CO adsorbed at the a-Si₃N₄ surface with 4.3 nm⁻² NH₂ and 4.3 nm⁻² NH (non-dissociative adsorption, θ = 0.86 nm⁻²) was studied in r2SCAN+rVV10 (remark: not checked against measurements; one small patch, and a learned potential made the glass; the surface is metastable, as it has a lower form; at best metastable, as a reacted form is lower in r2SCAN+rVV10), where its adsorption energy, negative when adsorption is favourable equals -0.25 eV.

the gas-phase silylation Ru(CH3)Cp(CO)2 + SiH4 → Ru(SiH3)Cp(CO)2 + CH4 was studied in transition-state theory with Eckart tunneling on ωB97M-V//ωB97X-D3(BJ) (remark: not checked against measurements; part of the path wasn't followed, so the barrier may be higher), where its log10(k∞/k_coll) at 100 °C equals -25.9, its log10(k∞/k_coll) at 200 °C equals -21.2, its log10(k∞/k_coll) at 300 °C equals -18.1 and its log10(k∞/k_coll) at 400 °C equals -15.9.

Within transition-state theory on optB88-vdW//r2SCAN+rVV10, isopropoxodimethylaluminium adsorbed on a full inhibitor layer of acetic acid (bound by AcOH → C2H3O2* + ½ H2; 7.6 per nm²) on clean ruthenium (0001) surface (surface cell area 1.57 nm², p = 10 Pa) (remark: not checked against measurements; the inhibitors move aside, over an unknown barrier; with estimated vibrations) is found to have a log10 of the equilibrium site occupancy (fraction of sites) by the intact molecule at 250 °C, neglecting reactions of -5.3.

The reaction O-[C3H9Si]* + Ru(EtCp)(NC4H4) → O-Ru(NC4H4)* + [C3H9Si]EtCp (Ru(EtCp)(NC4H4) = (ethylcyclopentadienyl)(pyrrolyl)ruthenium) at a full inhibitor layer of (dimethylamino)trimethylsilane (bound by SiMe3(NMe2) + H* → SiC3H9* + C2H7N; 0.7 per nm²) on methylated amorphous SiO2 (a model of SiOCH), with 2.8 Si-CH3 and 1.4 OH per nm² (1.45 nm² cell) was studied in optB88-vdW//r2SCAN+rVV10 (remark: not checked against measurements; one patch of a glass that a learned potential made; the slab may have a lower form), where its reaction energy to the adsorbed products, relative to the separated reactants equals 1.86 eV and its energy of the separated products relative to the separated reactants equals 3.47 eV.

An ordered monolayer of the carboxylic acid C19H38O2 (R-COOH → RCOO* + H*, R = octadecyl, H* on a surface anion) on clean anatase TiO₂(101) surface (3.45 molecules per square nanometre, with 2 in the computational cell) was studied in BEEF-vdW on rev-vdW-DF2 geometries (remark: not checked against measurements), where its average reaction energy per adsorbate (uncoated surface and gas as reference, negative = favourable) equals -2.09 eV.

Within GGA-PBEsol, wurtzite-type AlN with boron substituted on 8.33% of the cation sites (ε = +2% (biaxial), (0001) film, Al₄₄B₄N₄₈ SQS supercell, collective wurtzite-to-wurtzite inversion via the layered-hexagonal geometry) is found to have a spontaneous polarisation along c, taken as half the switched charge of 128.0 μC cm⁻².

initially bare m-HfO₂(1̄11) at an oxygen replacement density of 0.8 nm⁻², with 2 Cl taking the place of each O (1.31 nm² surface cell) was studied in r2SCAN+rVV10, where its mean Bader charge before modification of surface Hf bonded to 1 Cl of the added atoms equals 2.69 e, its mean Bader charge of surface Hf bonded to 1 added Cl, after modification equals 2.69 e, its average backbond length to O before the modification for surface Hf bound to 1 of the added Cl (intact backbonds only) equals 2.153 Å and its mean Hf–O back-bond length after modification, intact back bonds of surface Hf bonded to 1 added Cl equals 2.140 Å.

An In atom (bonded to 4 O and 1 H; to 5 O without the defect; 2.23 Å from the defect) at an O vacancy holding one H (charge +1; as H on metal; the missing O was bonded to 2 In, 1 Ga and 1 Zn; nearest metals Ga at 1.8 Å, In at 2.2 Å, In at 2.3 Å, Zn at 2.4 Å and In at 3.6 Å) in amorphous InGaZnO₄ quenched at 270 K/ps was studied in r²SCAN (remark: such values missed their lab check, which had only other elements; a learned potential made the glass; the sign means little, as η is near 1), where its quadrupole coupling constant C_Q of ¹¹⁵In equals -122 MHz and its EFG asymmetry parameter η equals 0.97.

The Va_{Si}-Va_{C} complex in 4H-carborundum (cubic-like C and Si lattice sites, q = -1: m_tot = 1 μ_B, q = -2: m_tot = 0 μ_B, metastable geometry used for q = -2) was studied in DD-r2SCAN (remark: such barriers missed their lab check, and real ones can be far lower), where its classical electron-capture energy barrier from the crossing of the configuration-coordinate curves, initial charge -1 equals 0.23 eV and its non-radiative electron-capture barrier by Marcus theory, starting from charge state -1 equals 0.24 eV.

Within r²SCAN, an O atom (bonded to 1 In, 2 Ga and 1 Zn; 3.34 Å from the defect) at an O vacancy holding two H (charge +2; as one H on metal and a hydroxyl; the missing O was bonded to 1 Ga and 3 Zn; nearest metals Ga at 1.7 Å, Zn at 2.1 Å, Zn at 2.2 Å, Zn at 2.7 Å and Ga at 3.0 Å) in a-InGaZnO (In:Ga:Zn = 1:3:2) (remark: not checked against measurements; a learned potential made the glass; includes a lasting rearrangement of the glass; without the cell's charged background, about 0.2 eV higher per unit of positive charge; with the core hole its sign may differ) is found to have an initial-state oxygen 1s core-electron binding energy minus its mean value in the film without defects of 0.51 eV and an initial-state O 1s core-level binding energy shift relative to the same atom in the defect-free structure of 0.12 eV.

Substitutional B (B_Ni) in the off-centre configuration in nickel monosilicide in Pnma was studied in r²SCAN, where its relaxation volume in a 192-site supercell equals 1.6 Å³, its minimum interatomic distance between the defect atom and Si equals 2.00 Å, its off-center displacement of the B defect atom equals 0.72 Å and its net atomic charge of the B defect atom from Bader analysis equals -1.94 e.

A surface O atom (bonded to 5 Mg, and to O of the adsorbate; 0.1 Å below the adsorbate-free surface's top heavy atom) beside adsorbed atomic O on bare (100) face of MgO (surface coverage 0.71 nm⁻²) was studied in PBEsol ΔSCF on r2SCAN+rVV10 geometries (remark: less sure, as electrons probably drifted into a level that the hole pulls down), where its oxygen 1s ionisation energy referred to the adsorbate-free surface's vacuum level after calibration against a single measured line equals 536.41 eV and its XPS chemical shift of O 1s from the substrate component equals 2.37 eV.

An H atom (of a hydroxyl; nearest O at 0.992 and 1.80 Å; its O has In at 2.19 Å (which has 6 O), In at 2.29 Å (6 O), In at 2.33 Å (6 O)) at interstitial H (charge +1; as a hydroxyl; nearest metals In at 2.7 Å, In at 2.8 Å, In at 2.8 Å, In at 3.0 Å and In at 3.0 Å) in amorphous ternary oxide containing indium and gallium in a mole ratio of 3 to 1 was studied in LAK on r2SCAN geometries (remark: such values missed their lab check, which had only other elements; a learned potential made the glass; includes a lasting rearrangement of the glass), where its ²H quadrupole coupling constant C_Q equals 0.212 MHz and its EFG asymmetry parameter η equals 0.01.

Within optB88-vdW//r2SCAN+rVV10, the reaction Hf(OtBu)4 → C16H35HfO4* + H* (by C-H scission; Hf(OtBu)4 = tetrakis(tert-butoxo)hafnium) at a full inhibitor layer of ethanol (bound by EtOH → C2H5O* + ½ H2; 6.7 per nm²) on clean tungsten (110) surface (1.48 nm² supercell) (remark: not checked against measurements; a product has no bond to the surface, and might desorb) is found to have a reaction energy to the adsorbed products, relative to the separated reactants of 0.89 eV.

FE ZrO₂(111) (Pca2_1) between (111)-oriented nickel plates with no voltage across them (6 cation layers thick, fcc Ni strained to match the film, abrupt interfaces, single domain, polarization referenced to cubic fluorite) was studied in r2SCAN+rVV10 (remark: the same calculation in HSE06 missed its lab check), where its electron barrier height for polarization directed away from the interface equals 1.38 eV, its electron Schottky barrier height with polarization pointing toward the interface equals 1.49 eV, its φBp at the interface where P points from the electrode into the film equals 3.00 eV and its hole barrier Φh at the interface with positive bound polarization charge equals 2.89 eV.

Within r2SCAN-D4//ωB97X-D3(BJ), the gas-phase dissociative electron attachment e⁻ + IO2 → IO + O⁻ (remark: not checked against measurements) is found to have a thermochemical threshold Eth(0 K) of 1.17 eV.

Within B2GP-PLYP-D3(BJ)//ωB97X-D3(BJ), the gas-phase dissociative ionization e⁻ + AlMe2(iPr) → AlMe2⁺ + iPr + 2 e⁻ (remark: not checked against measurements) is found to have a thermochemical threshold Eth(0 K) of 9.10 eV.

the gas-phase dissociation SiH(OEt) → Si(OEt) + H was studied in B2GP-PLYP-D3(BJ)//ωB97X-D3(BJ) (remark: not checked against measurements), where its bond strength (BDE, 0 K) equals 3.08 eV.

Within scalar-relativistic MP2, an isolated neutral I–Ta atom pair (most stable electronic state found, E = 0 for the dissociated atoms) (remark: not checked against measurements; lacks spin-orbit coupling, which matters here) is found to have an interatomic potential at 1.8 Å of 8.653 eV and an interatomic potential at 2.2 Å of -1.718 eV.

Si on Al's site next to a vacancy of Al in zinc-blende AlAs in F-43m (in the lowest form on its migration path) was studied in r²SCAN (remark: not checked against measurements), where its lowest principal value of the elastic dipole tensor for q = -2, EF = E_VBM (positive = expansive) equals -7.6 eV, its middle eigenvalue of the elastic dipole tensor, charge state -2, EF at the valence band maximum (positive for lattice expansion) equals -7.0 eV and its maximum eigenvalue of the elastic dipole tensor Pij for q = -2 and EF = E_VBM (positive = expansive) equals -6.2 eV.

calcium-doped Hf₀.₅Zr₀.₅O₂, monoclinic P21/c polymorph, 3.12% cation-site substitution, 1.56% of O sites vacant as compensation (coherent with the (111) plane of the polar phase at +3% biaxial strain, in its own most stable orientation, one SQS supercell (Zr₁₆Hf₁₅CaO₆₃)) was studied in r2SCAN+rVV10, where its mean BEC of Ca equals 2.57 e, its mean BEC of Hf equals 5.17 e, its mean BEC of Zr equals 5.24 e and its mean BEC of O equals -2.60 e.

Within binary-encounter-Bethe (BEB) theory on Hartree-Fock orbitals with an ωB97M-V threshold, gaseous Fe(CO)3(SMe2) (name: tricarbonyl(dimethyl sulfide)iron) (remark: not checked against measurements; Hartree-Fock's electronic state may differ from DFT's; a ground state's spin is unsure) is found to have a Maxwell-averaged electron ionisation rate coefficient ⟨σv⟩ at Te = 2 eV of 8.3e-16 m³/s, a Maxwell-averaged electron ionisation rate coefficient ⟨σv⟩ at Te = 3 eV of 4.3e-15 m³/s, a Maxwell-averaged electron ionisation rate coefficient ⟨σv⟩ at Te = 5 eV of 2.2e-14 m³/s and a Maxwell-averaged electron ionisation rate coefficient ⟨σv⟩ at Te = 10 eV of 1.1e-13 m³/s.

Within harmonic transition-state theory on rev-vdW-DF2, the reaction Ta(HCl)NCl3* → TaNCl3* + HCl* on N-terminated ε-TaN(10-11) (remark: this method missed its lab check on barriers; the barrier may be far too high, as the path may not begin at the reactant's lowest pose; no saddle, as the path falls straight to the products; a reactant or product has no intact minimum; further bonds break past the saddle) is found to have a log10 of the forward rate constant in s⁻¹ at 200 °C of 6.4, a log10 of the forward rate constant in s⁻¹ at 300 °C of 7.6 and a log10 of the forward rate constant in s⁻¹ at 400 °C of 8.4.

Within LAK on r2SCAN geometries, an O atom (bonded to 1 In and 2 Ga; 2.42 Å from the defect) at an O vacancy holding one H (charge -1; as H on metal; the missing O was bonded to 3 In and 1 Ga; nearest metals Ga at 1.7 Å, In at 2.4 Å, In at 2.6 Å, In at 2.9 Å and In at 3.4 Å) in a-InGaZnO (In:Ga:Zn = 3:1:1) (remark: such values missed their lab check; a learned potential made the glass; it may ionize in a larger cell; metals trap two of the electrons, and in HSE06 such forms are almost never as stable as charge +1; includes a lasting rearrangement of the glass) is found to have a ¹⁷O quadrupolar coupling constant C_Q of 4.59 MHz.

A Cl atom (in ClH2Si; bonded to Si) of reacted SiH2Cl2 (split into ClH4NSi (with NH2 from the slab, with no bond to the surface) and Cl (on Si)) on Si(100)-(2×1):H,NH₂ with one of each on every dimer and all NH₂ along the same edge of the row (surface coverage 0.85 nm⁻²) was studied in r2SCAN ΔSCF on r2SCAN+rVV10 geometries (remark: not checked against measurements; other products may be lower), where its Cl 2p3/2 XPS chemical shift referenced to the Cl atom bonded to Si in the free SiH₂Cl₂ molecule equals -2.50 eV, its initial-state component of the Cl 2p3/2 binding energy shift with respect to Cl bound to Si in gaseous SiH₂Cl₂ equals -1.07 eV and its core-hole screening part of the Cl 2p3/2 CLS relative to Cl bonded to Si in an isolated SiH₂Cl₂ molecule equals -1.43 eV.

The band of the bend of OH bonded to Ge (mixed with the rock of CH3 bonded to N; one mode per cell) at the reacting site after the step O-H* + Hf(NMe2)4 → O-Hf(NMe2)3* + HNMe2 on Ge(100)-(2×1) with coadsorbed OH and H (one pair per dimer, all OH along one edge of the dimer row) (cell area 1.3 nm²) was studied in GGA-PBEsol (remark: not checked against measurements; the product may have lower forms; rough, from few k-points), where its IIR per cell (in-plane, x + y) equals 50 km/mol.

β-PdBi (r²SCAN geometry, b < a < c setting) was studied in r2SCAN + Boltzmann transport with a constant mean free path (remark: not checked against measurements), where its three-axis average of the transverse orbital MR at a field-mean free path product of 100 T nm equals 2.7 %, its three-axis average of the transverse orbital MR at a field-mean free path product of 1000 T nm equals 54 %, its orbital contribution to the longitudinal magnetoresistance at Bλ = 100 T nm, averaged over x, y and z equals 1.1 % and its orbital contribution to the longitudinal magnetoresistance at Bλ = 1000 T nm, averaged over x, y and z equals 16 %.

the reaction cyclo[CH(SiH3)CHCHCHCH]* → cyclo[CH(SiH2)CHCHCHCH]* + H* on Si-terminated CoSi2(111) was studied in RPBE//rev-vdW-DF2 (remark: DFT didn't follow the whole path), where its TS energy vs. gas-phase reactant equals 1.17 eV.

A surface Mo atom (bonded to 10 Mo, and to N of the adsorbate; 0.1 Å above the adsorbate-free surface's top heavy atom; one of 2 alike) beside intact adsorbed N2 on adsorbate-free Mo(110) (surface coverage 0.89 nm⁻²) was studied in r2SCAN on r2SCAN+rVV10 geometries, where its ground-state partial charge on Mo from Bader analysis equals 0.30 e and its Mo Bader charge (core-hole state, incl. hole charge) equals -0.14 e.

Within scalar-relativistic r2SCAN, an isolated neutral V–Re atom pair (best candidate found for the electronic ground state) is found to have an energy difference ΔE between the second-lowest and lowest electronic configurations found at a separation of 0.7 Å of 0.29 eV and an energy difference ΔE between the second-lowest and lowest electronic configurations found at a separation of 1.3 Å of 0.99 eV.

Within rev-vdW-DF2, O substituting for one Si atom in the outermost atomic layer of Si-terminated Mo₃Si(110) (O moves off-site on relaxation) is found to have a vertical offset of O above the highest atoms of the clean substrate of -0.24 Å, a deviation of the oxygen atom from the regular lattice position of 0.84 Å, a nearest-neighbor O–Mo distance of 2.05 Å, a partial charge on O from Bader analysis of -1.09 e and a largest atomic displacement in the host lattice of 0.24 Å.

Within rev-vdW-DF2, CHOH adsorbed on Mo/N-terminated β-Mo2N(001) (remark: the program warned about an electronic state; some starts fell apart, so it may be short-lived) is found to have a nearest-neighbour C_ads–Mo_surf distance of 2.11 Å, a nearest-neighbour O_ads–Mo_surf distance of 2.29 Å, an intramolecular C–H bond length of the adsorbed species of 1.11 Å, an intramolecular C–O bond length of the adsorbed species of 1.50 Å and an intramolecular O–H bond length of the adsorbed species of 0.98 Å.